DFT results

Crystal & Space group & Case & Method & Remark & Result \\
\hline
tetragonal STO & I4/mcm & pair made of the O vacancy and an Al atom occupying a Ti lattice site, charge +2, spin 1/2, on the O site with 4 Sr and 2 Ti at a mean 2.49 Å, about C1 symmetry, nucleus: Sr with 11 O at 2.63 to 2.88 Å, 2.78 Å from the atom with the most spin, mean of 2 alike & HSE & some of the distortion may be the host's own & quadrupole coupling eQVzz/h of ⁸⁷Sr 17.3 MHz; field-gradient asymmetry η 0.84; net spin on the atom (in its Voronoi cell) 0.000 electrons; net s spin on the atom (in its PAW sphere) -0.001 electrons \\
monoclinic ZrO2 & P21/c & C on O's site next to Sr on Zr's site, charge -1, spin 1/2, on the O site with 3 Zr at a mean 2.09 Å, about C1 symmetry, nucleus: Sr with 6 O at 2.29 to 2.50 Å, part of the defect, 2.9 Å from the atom with the most spin & PBEsol on HSE06 geometries & - & quadrupole coupling eQVzz/h of ⁸⁷Sr 64.7 MHz; net spin on the atom (in its Voronoi cell) 0.004 electrons \\